Formula	Space group	Functional	Result
NiPdAg	P4/nmm	r2SCAN + spin-orbit coupling	anisotropy constant K -0.39 MJ/m³; magnetocrystalline anisotropy (MCA) -0.10 meV per magnetic atom
YFe3Al9	C2/m	r2SCAN + spin-orbit coupling	anisotropy constant K 0.0071 MJ/m³; magnetocrystalline anisotropy (MCA) 0.0029 meV per magnetic atom
Pd3Pt	Cmmm	r2SCAN + spin-orbit coupling	anisotropy constant K 0.59 MJ/m³; magnetocrystalline anisotropy (MCA) 0.055 meV per magnetic atom; μ₀H_K 4.2 T; magnetic hardness parameter 2.44; BH_max limit 25 kJ/m³
Hf2Co2Ga	Immm, no. 71	r2SCAN + spin-orbit coupling	anisotropy constant K 1.14 MJ/m³; magnetocrystalline anisotropy (MCA) 0.28 meV per magnetic atom; μ₀H_K 12 T; magnetic hardness parameter 5.07; BH_max limit 11 kJ/m³
K3FeV2O8	P-3m1, no. 164	r2SCAN + spin-orbit coupling	anisotropy constant K -0.054 MJ/m³; magnetocrystalline anisotropy (MCA) -0.069 meV per magnetic atom
FePd2Se2	Ibam, no. 72	r2SCAN + spin-orbit coupling	anisotropy constant K 0.11 MJ/m³; magnetocrystalline anisotropy (MCA) 0.059 meV per magnetic atom
EuAl2As2O7	R32, no. 155	r2SCAN + spin-orbit coupling	anisotropy constant K 0.12 MJ/m³; magnetocrystalline anisotropy (MCA) 0.14 meV per magnetic atom
TiCoIn	Cmcm, no. 63	r2SCAN + spin-orbit coupling	anisotropy constant K 0.012 MJ/m³; magnetocrystalline anisotropy (MCA) 0.0037 meV per magnetic atom
Mn2Ga5	P4/mbm, no. 127	r2SCAN + spin-orbit coupling	anisotropy constant K -0.81 MJ/m³; magnetocrystalline anisotropy (MCA) -0.26 meV per magnetic atom
Co2Al	Cmmm, no. 65	r2SCAN + spin-orbit coupling	anisotropy constant K 0.17 MJ/m³; magnetocrystalline anisotropy (MCA) 0.018 meV per magnetic atom; μ₀H_K 0.44 T; magnetic hardness parameter 0.48; BH_max limit 178 kJ/m³
V6WRu5	Cmmm	r2SCAN + spin-orbit coupling	anisotropy constant K 0.062 MJ/m³; magnetocrystalline anisotropy (MCA) 0.010 meV per magnetic atom
YMnRu	Imma, no. 74	r2SCAN + spin-orbit coupling	anisotropy constant K 2.54 MJ/m³; magnetocrystalline anisotropy (MCA) 0.86 meV per magnetic atom
Co4AlGe	Pmc21, no. 26	r2SCAN + spin-orbit coupling	anisotropy constant K 0.78 MJ/m³; magnetocrystalline anisotropy (MCA) 0.084 meV per magnetic atom; μ₀H_K 2.4 T; magnetic hardness parameter 1.22; BH_max limit 131 kJ/m³
Rb2CuCrS4	Fddd, no. 70	r2SCAN + spin-orbit coupling	anisotropy constant K 0.0056 MJ/m³; magnetocrystalline anisotropy (MCA) 0.0072 meV per magnetic atom
Ra2ZnIrO6	Fm-3m, no. 225	r2SCAN + spin-orbit coupling	anisotropy constant K 1.76 MJ/m³; magnetocrystalline anisotropy (MCA) 1.5 meV per magnetic atom
La3FeGa5	P-62m, no. 189	r2SCAN + spin-orbit coupling	anisotropy constant K 0.048 MJ/m³; magnetocrystalline anisotropy (MCA) 0.060 meV per magnetic atom